Calculated properties

Crystal & Symmetry & experimental value & Theory & Calculated least direct gap [eV] \\
\hline
MgHgTe2 & P-4m2 & - & hybrid DFT (HSE06) & 1.41 \\
cubic potassium antimonide & - & band gap = 1.4 eV (cubic, p-type photocathode) & hybrid DFT (HSE06) & 1.36 \\